First-principles data

Crystal & Symmetry & System & Functional & Remark & Result \\
\hline
Mn$_{3}$Na$_{2}$SiO$_{6}$ & P-31m, trigonal & - & r2SCAN+U & - & mass density 4.22 g/cm³; energy above the lowest-energy combination of other phases 214 meV atom⁻¹ \\
Hf3MoAs6 & Pmc21 & - & r2SCAN+rVV10 & - & E$_{f}$ -0.8 eV/atom \\
Fe$_{2}$Cu$_{8}$O$_{7}$ & C2, monoclinic & - & r2SCAN+U & - & volume per atom 14 Å^3/atom \\
PtCs$_{2}$I$_{4}$Cl$_{2}$ & C2/m, monoclinic & - & derived from r2SCAN and from the RPA on the volume (on r2SCAN's orbitals) & - & RPA-induced shrinkage 4.3 % \\
FeSnO(BO3) & Pnma & - & r2SCAN+U+rVV10 & - & bulk modulus B$_{0}$ 88 GPa \\
Rb$_{3}$SbTe$_{4}$ & Pnma, orthorhombic & (010) facet & r2SCAN+rVV10 & - & ionization potential 4.2 eV \\
Nb6Mn6BeSi3As2 & P3 & - & r²SCAN & - & mass density 7.22 g/cm³; E$_{coh}$ per atom 5.05 eV/atom; DOS at the Fermi level 0.354 per eV per atom \\
V$_{4}$O$_{5}$ & I4/m, tetragonal & element: Li & HSE06 & - & average binding energy of interstitial Li 1.53 eV; V$_{avg}$ for Li intercalation 1.53 V; relative volume change on filling with lithium 4.0 %; calculated bandgap of the Li-filled structure 1.01 eV \\
Sc$_{2}$Mg$_{3}$Te$_{6}$ & Cm, monoclinic & - & r2SCAN+rVV10 & - & mass density 4.51 g/cm³; E$_{coh}$ per atom 3.76 eV/atom \\
CdSiP$_{2}$ chalcopyrite & - & - & r²SCAN & - & magnetic moment per atom 0.0 Bohr magnetons per atom \\
CoO$_{2}$H & Pbcn, orthorhombic & (110) facet, spin-paired calculation & r2SCAN+rVV10 & - & ionization potential 4.7 eV \\
SnCrAuTe$_{5}$ & Cm, monoclinic & - & r2SCAN+rVV10 & without spin-orbit coupling & calculated E$_{gap}$ 0.2 eV \\
PtSi$_{2}$O$_{6}$ & P-1, triclinic & - & r²SCAN & - & E$_{f}$ -2.2 eV/atom \\
Au$_{3}$YS$_{3}$ & Fddd, orthorhombic & - & r2SCAN+rVV10 & - & volume per atom 22 Å^3/atom \\
CoCuBa$_{2}$N$_{2}$ & Pbcm, orthorhombic & - & r²SCAN & - & E$_{f}$ -0.5 eV/atom \\
Rh$_{2}$NiSb$_{3}$ & P6$_{3}$/mmc, hexagonal & - & r2SCAN+rVV10 & - & mass density 9.53 g/cm³; energy above the lowest-energy combination of other phases 12 meV atom⁻¹; E$_{coh}$ per atom 4.59 eV/atom; DOS at the Fermi level 0.47 per eV per atom \\
AlGaCo$_{4}$U$_{4}$ & P4/m, tetragonal & element: H & GGA-PBEsol & - & calculated bandgap of the H-filled structure 0.00 eV \\
Al$_{2}$NiGeO$_{6}$ & R3, rhombohedral & - & r2SCAN+U & - & bulk modulus B$_{0}$ 239 GPa \\
Au$_{5}$Mn & P-3m1, trigonal & - & r²SCAN & - & bulk modulus B$_{0}$ 135 GPa \\
ZrSbAs & C2/m, monoclinic & - & r2SCAN+rVV10 & - & mass density 7.17 g/cm³; energy above the lowest-energy combination of other phases 136 meV atom⁻¹; E$_{coh}$ per atom 4.71 eV/atom; DOS at the Fermi level 0.24 per eV per atom \\
CuPrO$_{3}$ & R-3c, rhombohedral & - & HSE06 & 4f moments left out & magnetic moment per atom 0.0 Bohr magnetons per atom \\
NiMnAs & P4/nmm, tetragonal & - & r²SCAN & - & calculated E$_{gap}$ 0.0 eV \\
ScIrH3 & Cmcm & reaction: emptying_H2 & the RPA on a reaction (on r2SCAN's orbitals) & - & average H$_{2}$ desorption energy for complete release (RPA) 0.35 eV per molecule \\
BeP$_{2}$S$_{6}$ & I-42d, tetragonal & - & r²SCAN & - & E$_{f}$ -0.4 eV/atom \\
Mn$_{3}$BaS$_{4}$ & Pa-3, cubic & - & r²SCAN & - & maximum atomic magnetic moment μ$_{max}$ 3.99 μB; μ$_{0M}$ 0.00 T; magnetic energy difference ΔE = E$_{other}$ − E$_{FM}$ (lowest-energy other order) -272 meV per magnetic atom \\
InPdF$_{5}$ & C2/c, monoclinic & - & r²SCAN & - & volume per atom 15 Å^3/atom \\
Mg$_{3}$SbAs & P3m1, trigonal & - & HSE06+D3 & - & B (HSE06) 58 GPa; shear modulus (HSE06) 24 GPa; E (HSE06) 63 GPa; B/G 2.42; minimum shear modulus 12.7 GPa \\
Ta$_{2}$Sc$_{2}$N & C2/m, monoclinic & - & r²SCAN & - & volume per atom 17 Å^3/atom \\
Zr2Nb4Fe7 & R-3m & (10-11) surface & r²SCAN & - & specific surface energy 2.5 J/m2 \\
HfInAg$_{3}$O$_{5}$ & P31m, trigonal & - & r2SCAN+rVV10 & - & E$_{f}$ -1.7 eV/atom \\
Re$_{6}$W$_{2}$Zr$_{3}$Hf & Cm, monoclinic & - & r²SCAN & - & energy above the lowest-energy combination of other phases 8 meV atom⁻¹; DOS at the Fermi level 0.86 per eV per atom \\
Sn$_{2}$TiSiS$_{6}$ & P-1, triclinic & spin-paired calculation & r2SCAN+rVV10 & - & calculated E$_{gap}$ 0.0 eV \\